DFT results

Q: What does LDA on r2SCAN+rVV10 geometries give for Si on the Al site at the 180° domain boundary on the (21-30) plane in wurtzite AlN (an IDB* with a kink every 2½ cells, whose step moves those kinks, at +4% biaxial strain across the polar axis, charge +1, one defect per 83 Å² of wall) (remark: not checked against measurements; uncorrected for its images' field, which can attract the wall)?
A: The defect-to-DW binding energy (positive means attraction) is 0.067 eV and the magnitude of ΔE between the domains on either side of the wall is 0.001 eV.

Task: estimate the r2SCAN+rVV10 result for Cr on the Al site at the 180° domain boundary on the (21-30) plane in wurtzite AlN (an IDB* with a kink every 2½ cells, whose step moves those kinks, charge 0, one defect per 82 Å² of wall) (remark: not checked against measurements).
Answer: defect-to-DW binding energy (positive means attraction) 0.227 eV and magnitude of ΔE between the domains on either side of the wall 0.000 eV

Q: What does r2SCAN on r2SCAN+rVV10 geometries give for Zr in place of Hf at the 180° domain wall on (010) in polar orthorhombic (Pca21) Hf0.5Zr0.5O2 (with the tetragonal pattern reversed and the polar layers in register, which is locally Pbca, cations ordered in planes that alternate along c, at +1% biaxial strain across the polar axis, charge 0, defect at (0, 0, 0) of the non-polar parent's cell, one defect per 53 Å² of wall) (remark: not checked against measurements)?
A: The defect-to-DW binding energy (positive means attraction) is 0.002 eV and the magnitude of ΔE between the domains on either side of the wall is 0.000 eV.

Task: estimate the LDA on r2SCAN+rVV10 geometries result for an associated pair of B-on-Al and Sc-on-Al defects in wurtzite AlN, located at the 180° domain wall with wall plane (21-30) (an IDB* with a kink every 2½ cells, whose step moves those kinks, charge 0, defect at (0.333, 0.667, 0) and (-0.667, -0.333, 0) of the non-polar parent's cell, one defect per 82 Å² of wall) (remark: not checked against measurements).
Answer: defect-to-DW binding energy (positive means attraction) 0.239 eV and magnitude of ΔE between the domains on either side of the wall 0.000 eV